Simulation summary

Ru(0001) slab with an ordered (2×2) overlayer of O adatoms in threefold hcp positions (¼ monolayer), F atom (in a molecule with no bond to the surface; bonded to Cl; F-Cl 1.67 Å) of intact adsorbed ClF3, adsorbed at an areal density of 0.99/nm² by r²SCAN ΔSCF on r²SCAN+rVV10 geometries (remark: not checked against measurements; partly dissociated, with a bond stretched by over 18%; at best metastable, as a reacted form is lower) -> initial-state part of the F 1s shift (relative to F bonded to Cl in gaseous ClF3, 1.71 Å from its heavy neighbour, after adding the adsorbate-free surface's work function) 0.84 eV
4H-SiC, pair made of a Ge substitutional on Si and an O substitutional on C (Ge_Si–O_C), 4H polytype, charge 0, on the Si site with 4 C at 1.89 to 1.90 Å and the C site with 4 Si at 1.89 Å by r2SCAN meta-GGA (remark: such values missed their lab check) -> initial-state chemical shift of the carbon 1s binding energy for one atom 2.4 Å from the centre of the defect, referenced to the perfect lattice 0.31 eV, initial-state C 1s BE shift vs. the perfect crystal (avg. of 2 atoms, 2.8 Å from defect center) -0.07 eV, mean C 1s BE shift vs. defect-free bulk in the initial-state approximation (2 atoms 3.1 Å from the defect centre, lower-valued of 2 groups at this distance) -0.06 eV, initial-state ΔEB(C 1s) w.r.t. perfect crystal (avg. of 2 atoms at r = 3.1 Å from defect center, higher-valued of 2 site types at this r) 0.36 eV, initial-state chemical shift of the carbon 1s binding energy for one atom 3.6 Å from the centre of the defect, referenced to the perfect lattice 0.30 eV, initial-state C 1s BE shift vs. the perfect crystal (avg. of 2 atoms, 3.7 Å from defect center) -0.12 eV
surface obtained by adding 0.8 HCl units per nm² to clean Si(100) with p(2×2) dimer buckling, recoil ejection of SiCl from the surface, single trajectory, recoil energy 9.184 eV, whole SiCl group kicked along the outward surface normal, 3 Si–Si bonds to the surface, group's Si atom 1.94 Å below the topmost atom, 1.18 nm² cell, 0 K by r²SCAN molecular dynamics -> ΔPE at 9.86 fs 0.90 eV, ΔPE at 20.52 fs 2.60 eV, ΔPE at 34.27 fs 4.50 eV, ΔPE at 49.62 fs 5.62 eV, ΔPE at 69.42 fs 6.48 eV, ΔPE at 93.62 fs 6.86 eV
amorphous SiO2 with 4.1 OH per nm², band of the antisymmetric Si-O stretch of O bonded to two Si (one mode per cell) at the reacting site before the step O-SiHCl2* + H2O → O-SiHCl(OH)* + HCl (earlier: SiHCl3 binds at O-H and loses Cl as HCl), 1.5 nm² cell by rev-vdW-DF2 (remark: one small patch, and a learned potential made the glass) -> average length of the stretching bonds 1.626 angstrom
O_i in amorphous InGaZnO4 with a low mass density of 4.75 g/cm³, peroxide when q = 0, with d(O–In) = 2.17, 2.25 Å for one O, d(O–Zn) = 2.09 Å and d(O–In) = 2.16 Å for the other, εF at the CBM, O-rich limit (½O2 reference) by r2SCAN meta-GGA (remark: a learned potential made the glass; not checked against measurements, and a related check on crystals missed; one site in one model) -> formation energy in charge state 0 0.35 eV
Al(CH3CH(CH2)CH3)Br2 adsorbed on Al-terminated Al3Ti(110) by rev-vdW-DF2 (remark: this method missed its lab check) -> adsorbate binding energy (negative = attractive) -2.01 eV, energy of formation from Al(s), HBr(g), CH4(g) and H2(g) -1.61 eV
AlSb, B substitutional on Sb (B_Sb), charge state -2 by DFT (PBEsol) -> direction-independent on-site spring constant k of boron 12.2 eV/Å²
H-covered Si(001)-2×1, with its top layer of Ge, reaction H* + H* → H2(g) (recombinative desorption; both atoms leave one Ge atom) with both atoms from the first of two neighbouring top atoms that aren't dimerised (GeH-H and GeH-H), in-plane supercell area 2.36 nm² by r²SCAN+rVV10 (remark: not checked against measurements) -> ΔE to the non-interacting products (reaction energy) 0.94 eV, reaction energy to the adsorbed products, before desorption 1.16 eV
aqueous cleavage of the Hf-N bond of Hf(NH2)3-NHHf(NH2)3 (a cluster model of a nitrogen-rich nitride of Hf) by H3PO4, alternative path (not the lowest found) with the incoming ligand adding to the metal first, 3 extra explicit waters, 1 M etchant by PBE0-D3(BJ)/SMD//B3LYP-D4 (remark: this method missed its lab check; the metal has fewer neighbors than in many solids, so may react far more easily than its film; the metal may hold too few waters; ωB97M-V's barriers on metals are below measured ones; forms with a further bridge, which can be much lower, were left out) -> largest free energy barrier at 25 °C measured from the reactants or any preceding minimum 86.9 kJ mol⁻¹
w-GaP with a 180° domain wall on (21-30), IDB* model, kink interval 2½ cells, step mechanism: kink motion by HSE06 on r²SCAN+rVV10 geometries (remark: not checked against measurements; small changes of the gap are unreliable) -> computed bandgap (of a single domain, on the supercell's k-mesh) 2.13 eV, computed bandgap (with the walls, on the supercell's k-mesh) 2.14 eV, VBM shift relative to a single domain -0.03 eV, ΔEc relative to a single domain -0.02 eV
fluorinated monoclinic ZrO2(-111), with 18.0 F per nm², etch step HCl(g) → Cl (on 1 Zr) + H (on 1 O) (HCl splitting its H-Cl bond, starting over Zr and O), A_cell = 1.33 nm² by rev-vdW-DF2//r²SCAN+rVV10 (remark: not checked against measurements; a higher saddle may lie on the way; the saddle covers only a later part of the step; the saddle covers only part of the step; the surface is metastable, as it has a lower form) -> reverse activation energy 0.02 eV
amorphous phase of In-Ga-Zn-O with 10:1:1 cation stoichiometry, In atom (bonded to 5 O and 1 H; to 5 O without the defect; 2.01 Å from the defect) at interstitial H (charge -1; as H on metal; nearest metals In at 2.0 Å, In at 2.0 Å, In at 2.5 Å, In at 3.0 Å and Zn at 3.1 Å) by r2SCAN meta-GGA (remark: such values missed their lab check, which had only other elements; a learned potential made the glass; usually not the lowest form at this charge) -> C_Q(¹¹⁵In) 106 MHz, quadrupolar asymmetry parameter ηQ 0.71